Calculated properties

Compound & Symmetry & System & Theory & Remark & Result \\
\hline
orthorhombic HfTa$_2$VO$_8$ & C222 & - & hybrid DFT (HSE06) & - & largest atomic spin magnetic moment 2.572 Bohr magnetons \\
monoclinic InFeGaF$_6$ & C2 & - & DFT-PBEsol & - & largest atomic spin magnetic moment 3.515 Bohr magnetons \\
rutile VO2 & P42/mnm & +3% shear strain between [001] and [100] & hybrid DFT (HSE06) & doubtful: the cells may be in different spin or electronic states, so their differences needn't come from the stated change & largest atomic spin magnetic moment 0.899 Bohr magnetons; E$_{strain}$ -28.50 meV per atom \\
KMnVF6 & P312 & -3% biaxial strain in the (0001) plane, other dimensions held & DFT (r2SCAN) & - & largest atomic spin magnetic moment 4.593 Bohr magnetons; E$_{strain}$ 13.75 meV per atom; mean in-plane normal stress in the tension-positive convention -4.211 GPa \\